compound; space group; case; theory; remark; result
amorphous form of InGaZnO₄; -; O atom (bonded to 3 In and 1 Ga at 1.89 to 2.50 Å), sample 7, generated by quenching, no defect introduced; LAK on r²SCAN geometries; "such values missed their lab check; a learned potential made the glass"; C_Q (e²qQ/h) of ¹⁷O -3.92 MHz
Si DB with Si_2O backbonding near the Al₂O₃/Si(001) interface; -; 0.6 Å into the Si from interface 1, the upper (001) face of Si against Al2O3, total charge 0, reaction: Si• + H2 → Si-H + H; HSE06 hybrid DFT; "one path at one site in one model; the released atom ends up bonded, not free; may include a change elsewhere in the stack; this method missed its lab check"; "energy change from the isolated neutral dangling bond and gaseous H₂ to the initial state 0.19 eV; ΔE_TS vs. DB⁰ + H₂(g) 1.08 eV; ΔE_rxn (separated reactants → separated products) 1.10 eV"
monoclinic HfO₂; -; Rh substituting for Hf, total magnetic moment 1 μB for q = 0 and 0 μB for q = -1; HISS + one-dimensional multiphonon theory with HSE06 coupling; "the host also self-traps holes; from an extrapolated curve; other routes probably dominate; such values missed their lab check badly, and real capture can be far faster"; hole capture cross section by direct multiphonon emission at 300 K for the defect in charge state -1 4.5e-19 cm²
hexagonal GaN; -; pair made of P substituting for N and a vacant N site, charge 0, spin 1/2, about Cs symmetry, nucleus: Ga with 3 N at 1.94 to 1.99 Å, with the most spin, mean of 2 alike; HSE06 hybrid DFT; -; "⁶⁹Ga quadrupolar coupling constant C_Q 27.3 MHz; asymmetry parameter of the electric-field-gradient (EFG) tensor 0.34; integrated spin magnetization in the atom's Voronoi volume 0.168 electrons; spin-up minus spin-down s occupation in the atom's PAW sphere 0.038 electrons; p-projected spin magnetization within the atom's PAW sphere 0.053 electrons; d contribution to the site's PAW-sphere spin magnetisation 0.007 electrons"
amorphous ternary oxide containing indium and zinc in a mole ratio of 5 to 1; -; O atom (bonded to 3 In at 2.06 to 2.24 Å), sample 1, generated by quenching, no defect introduced; r²SCAN with semicore states; "such values missed their lab check; a learned potential made the glass"; C_Q (e²qQ/h) of ¹⁷O 5.36 MHz
a Si dangling bond (backed by two N and one O) near the interface of Si2N2O on Si(001); -; 3.5 Å into the amorphous Si2N2O from interface 1; TASK; "one site in one model; shallow levels aren't counted"; q for all E_F within the Si band gap 0.00 e
amorphous SiO₂ with 4.1 OH groups/nm²; -; "Si atom (in C4H12NSi; bonded to 2 H and N, and to O of the surface) of the adsorbed product of the step O-H* + SiH2(NHtBu)2 → O-SiH2(NHtBu)* + tBuNH2, coverage = 0.69/nm2"; r²SCAN ΔSCF on r²SCAN+rVV10 geometries; "not checked against measurements; one small patch, and a learned potential made the glass; the surface is metastable, as it has a lower form; the product may have lower forms"; "core-level Si 2p3/2 binding-energy shift (relative to Si bonded to 2 H and 2 N in gaseous SiH2(NHtBu)2) 1.19 eV; initial-state part of the Si 2p3/2 shift (relative to Si bonded to 2 H and 2 N in gaseous SiH2(NHtBu)2) 1.58 eV; final-state (screening) part of the Si 2p3/2 shift (relative to Si bonded to 2 H and 2 N in gaseous SiH2(NHtBu)2) -0.39 eV"
fcc Ni; -; Co at a substitutional site; DFT (PBEsol); the same calculation in RPBE missed its lab check; diagonal component of the isotropic elastic dipole tensor, P_11 = P_22 = P_33 (positive for lattice expansion) 0.0 eV
gas-phase reaction Lu(OiPr)3 → LuH(OiPr)2 + Me2CO; -; -; transition-state theory on PBE0-D3(BJ); "not checked against measurements; the saddle lies below the separated products"; "decadic logarithm of k∞ in s⁻¹ at a temperature of 200 °C -5.0; decadic logarithm of k∞ in s⁻¹ at a temperature of 300 °C -0.7; decadic logarithm of k∞ in s⁻¹ at a temperature of 400 °C 2.2"
substitutional S on the Si sublattice at the Σ5 (310)/[001] STGB in fluorite CoSi₂; -; areal solute density 1/0.89 nm⁻²; DFT (PBEsol); "not checked against measurements; the fracture surfaces are metastable"; Rice-Wang embrittlement energy per solute atom, signed negative for embrittlers and positive for cohesion enhancers, solute at its lowest-energy site on either fracture surface -1.09 eV
ring-closed CH₂CH₂CHCHCH adsorbed on the silicon-terminated (101̄2) face of TaSi₂; -; -; r²SCAN+rVV10//rev-vdW-DF2; the same calculation in rev-vdW-DF2 missed its lab check; ΔE_f [CH₄(g)/H₂(g) reference] 4.56 eV
monolayer H-WTe2 on a polar monolayer of α-In2Se3; -; 2×2 on √3×√3 cells, rotated by 30°, the polar layer strained to fit, the polar layer's dipole towards H-WTe2, which lies on its fourfold side; r²SCAN+rVV10; not checked against measurements; "valence band offset (H-WTe2's edge minus the polar layer's) 0.508 eV; valence band edge of H-WTe2 relative to the vacuum below the polar layer -6.278 eV; conduction band offset (H-WTe2's edge minus the polar layer's) 0.437 eV; conduction band edge of H-WTe2 relative to the vacuum below the polar layer -5.104 eV"
β-Ga2O3; C2/m; Er on Ga's site, octahedral Ga site, neutral, 1e20 defects/cm³, averaged over directions; r²SCAN + T-matrix and Boltzmann transport; this method missed its lab check; "κ_ph at 300 K for a 20 nm phonon-boundary scattering length 5.31 W/(m·K); κ_ph at 300 K for a 100 nm phonon-boundary scattering length 7.90 W/(m·K); κ_ph at 300 K for a 1000 nm phonon-boundary scattering length 11.3 W/(m·K)"
(Be, Hf)-codoped w-AlN with Be on 4.17% and Hf on 4.17% of cation sites; -; no applied stress, one quasirandom Al₄₄Be₂Hf₂N₄₈ supercell, lowest-energy route found for polarity inversion of 48 f.u., path unconstrained; r2SCAN meta-GGA; not checked against measurements; ferroelectric switching energy barrier 80.3 meV per formula unit
two-atom system of uncharged Cl and Y in free space; -; lowest state found, E(AB) − E(A) − E(B); scalar-relativistic r²SCAN; not checked against measurements; "potential energy of interaction with the atoms 1.8 Å apart 0.105 eV; potential energy of interaction with the atoms 2 Å apart -3.451 eV; potential energy of interaction with the atoms 2.2 Å apart -4.821 eV"
diamond-cubic Ge; Fd3̄m; pair made of a F interstitial and a H interstitial, minimum-energy configuration at every charge state; DD-r²SCAN; -; "relaxation volume of the defect with charge 0 19.5 Å3; strain derivative of the formation energy in charge state 0 under tensile biaxial strain in the (001) plane -117 meV/%; dE_f/dε for uniaxial stress ∥ [110] (ε > 0 in tension, q = 0, min. over orientations) -71 meV/%; rate of change of the formation energy with uniaxial-stress tensile strain along [110], q = 0, highest value over orientations -44 meV/%"
unsupported MgO(210) film (NaCl structure, Fm-3m, 9 cation layers); -; bare surfaces; r²SCAN+rVV10; not checked against measurements; "mean effective coordination number CN_eff for cation plane 1 from the top surface and its counterpart from the bottom surface 3.9; mean effective coordination number CN_eff for cation plane 2 from the top surface and its counterpart from the bottom surface 4.9; mean effective coordination number CN_eff for cation plane 3 from the top surface and its counterpart from the bottom surface 5.8; mean effective coordination number CN_eff for cation plane 4 from the top surface and its counterpart from the bottom surface 5.9; mean effective coordination number CN_eff for cation plane 5 from the top surface and its counterpart from the bottom surface 5.9"
V_O+H complex in a-GaZnO with Ga:Zn = 2:1; -; average over sites; HSE06 (relaxed in HSE06) + transition-state theory with r²SCAN prefactors; "a learned potential made the glass; not checked against measurements"; "log10 rate constant (s⁻¹) at 100 °C for M–H → M′–H transfer over the lowest barrier, q = +1 -11.7; log10 rate constant (s⁻¹) at 250 °C for M–H → M′–H transfer over the lowest barrier, q = +1 -4.5; log10 rate constant (s⁻¹) at 400 °C for M–H → M′–H transfer over the lowest barrier, q = +1 -0.6"
GaN(0001) 2×2 (N adatoms, H-covered); -; neutral Ca atom on Ga's site, A = 1.05 nm² per surface cell; rev-vdW-DF2//r²SCAN+rVV10; "r2SCAN+rVV10 missed its lab check; the polar slab has an unscreened field"; "segregation energy from the fifth atomic layer to the top atomic layer (a site that bears an adatom) (negative if favourable) -1.92 eV; ΔE_seg from the 5th to the 3rd atomic layer (negative favours segregation) -1.55 eV"
second intermediate in the aqueous cleavage of the Si-O bond of Si(OH)2-O in the ring Si(OH)2O(Si(OH)2O) (a cluster model of strained SiO2) by H3PO4; -; "3 further explicit waters, etchant at 1 mol/L, associative path; at this point: adduct"; ωB97M-V/SMD//B3LYP-D4; -; "Wiberg bond index (WBI) for the Si-O bond to the departing group 0.49; q_IAO(central Si) 1.88 e; leaving O atom charge (IAO) -1.03 e"
Al₀.₂₅Ga₀.₇₅N/Si₃N₄ heterostructure formed on the polar surfaces of Al₀.₂₅Ga₀.₇₅N; -; model's 15 N atoms bonded to two Al and two Ga in the Al0.25Ga0.75N in a stack; PBEsol on HSE06 geometries; "atoms' shifts narrowly missed their lab check; one small model of the interface"; "average initial-state nitrogen 1s core-level binding energy shift with respect to the mean line position within the Al₀.₂₅Ga₀.₇₅N -0.25 eV; minimum initial-state ΔBE(N 1s) vs. mean line in the Al₀.₂₅Ga₀.₇₅N interior -0.35 eV; highest initial-state N 1s binding-energy shift ΔE_B, measured from the mean peak position inside the Al₀.₂₅Ga₀.₇₅N -0.07 eV"
gas-phase reaction Al(N(CH3)2)2(MeCp) → AlH(N(CH3)2)(MeCp) + CH3NCH2; -; -; PBE0-D3(BJ); the same calculation in ωB97M-V missed its lab check on main-group barriers; "activation enthalpy at 298 K (one step) 172.7 kJ/mol; Eyring activation entropy at 298 K and 1 bar (single step) -1 J/(mol K)"
an isolated pair of neutral Ar and Au atoms; -; lowest electronic state found, spin-unrestricted; scalar-relativistic r²SCAN; -; "number of excess majority-spin electrons at a distance of 0.3 Å 1; number of excess majority-spin electrons at a distance of 0.35 Å 1; number of excess majority-spin electrons at a distance of 0.4 Å 1; number of excess majority-spin electrons at a distance of 0.45 Å 1; number of excess majority-spin electrons at a distance of 0.5 Å 1; number of excess majority-spin electrons at a distance of 0.6 Å 1"
amorphous oxide with a metal composition of In:Ga:Zn = 1:2:1; -; "Ga atom (bonded to 5 O; to 4 O without the defect; 3.62 Å from the defect) at an O vacancy (charge +2; the missing O was bonded to 3 Ga; nearest metals Ga at 2.5 Å, Ga at 2.6 Å, Ga at 2.8 Å, Zn at 3.5 Å and Ga at 3.6 Å)"; HSE06 on r²SCAN geometries; "such values missed their lab check; a learned potential made the glass; includes a lasting rearrangement of the glass"; ⁷¹Ga QCC (C_Q) -15.5 MHz
HfZrO4; Cmmm; interstitial P; HSE06 hybrid DFT; "a lower state may be missing; a charge may not be stable; the host's gap may be too narrow; this method missed its lab check"; "E(3-/4-) - E_VBM 4.80 eV; E_CBM - E(3-/4-) 0.52 eV; E(4-/5-) - E_VBM 4.88 eV; E_CBM - E(4-/5-) 0.43 eV"
Ru-Al compound RuAl; Pm3̄m; Ti substituting for Al; RPBE on r²SCAN geometries; not checked against measurements; dissolution energy of Ti with elemental bulk Ti and Al as reference states -0.54 eV
an isolated pair of neutral Br and Lu atoms; -; lowest electronic state found, relative to the separate atoms; scalar-relativistic ωB97M-V; not checked against measurements; "potential energy of interaction with the atoms 0.35 Å apart 8544.5 eV; potential energy of interaction with the atoms 0.4 Å apart 5800.3 eV; potential energy of interaction with the atoms 0.45 Å apart 4078.5 eV; potential energy of interaction with the atoms 0.5 Å apart 2937.5 eV; potential energy of interaction with the atoms 0.6 Å apart 1553.1 eV; potential energy of interaction with the atoms 0.7 Å apart 860.1 eV"
clean TiN(100); -; "reaction [C2H3O2]* + Ru(tmm)(CO)3 → [C2H3O2]Ru(tmm)(CO)2* + CO (Ru(tmm)(CO)3 = tricarbonyl(trimethylenemethane)ruthenium) at a full inhibitor layer of acetic acid (bound by AcOH → C2H3O2* + ½ H2; 5.6 per nm²), A = 1.78 nm² per cell"; rev-vdW-DF2//r²SCAN+rVV10; "not checked against measurements; from a constrained structure, not a true saddle"; "E_TS − E(separated reactants) 3.95 eV; activation barrier relative to the adsorbed state 4.34 eV"
gas-phase reaction GaBr3 + HF → GaFBr2 + HBr; -; -; transition-state theory on ωB97M(2)//PBE0-D3(BJ); "not checked against measurements; the saddle lies below the separated products; the barrier from the reactants' complex may be much higher"; "log10 of the reaction frequency per molecule (s⁻¹) in 100 Pa of co-reactant at 200 °C 0.4; log10 of the reaction frequency per molecule (s⁻¹) in 100 Pa of co-reactant at 300 °C 0.9; log10 of the reaction frequency per molecule (s⁻¹) in 100 Pa of co-reactant at 400 °C 1.3"
clean Ru(0001); -; "reaction RuO4 → RuO4* (between the inhibitors) at a full inhibitor layer of CF3COOH (bound by CF3COOH → C2O2F3* + ½ H2; 6.3 per nm²), less one molecule per cell,, in-plane cell area 1.57 nm², pressure of the gas 10 Pa"; transition-state theory on optB88-vdW//r²SCAN+rVV10; "not checked against measurements; from a constrained structure, not a true saddle; the inhibitors move aside, over an unknown barrier; the top may be a constrained point on the way into the layer; with estimated vibrations"; log k (base 10, k in s⁻¹) for the surface reaction from the adsorbed state at 250 °C 2.8
Ir-Al compound IrAl; Pm3̄m; unsupported (110) film with a thickness of 1.06 nm, made, 5-atomic-layer slab, ordered N adsorption on the top side at a coverage of 7.9 × 10¹⁴ atoms/cm², conduction along [001] at 300 K; r2SCAN meta-GGA; "not checked against measurements; the adsorbed layer is unstable against desorbing as molecules"; "ballistic conductance per width G/W at -0.2 eV relative to the Fermi level 10.5 G₀/nm; ballistic conductance per width G/W at -0.1 eV relative to the Fermi level 9.68 G₀/nm; ballistic conductance per width G/W at +0.1 eV relative to the Fermi level 8.48 G₀/nm; ballistic conductance per width G/W at +0.2 eV relative to the Fermi level 8.33 G₀/nm"
gas-phase reaction PH2(NiPr2) → PH2 + NiPr2; -; -; a collision-limit estimate on ωB97M-V//PBE0-D3(BJ); not checked against measurements; "upper-bound log10 k(p→∞) at 200 °C, with k in s⁻¹ -10.9; upper-bound log10 k(p→∞) at 300 °C, with k in s⁻¹ -5.6; upper-bound log10 k(p→∞) at 400 °C, with k in s⁻¹ -2.0"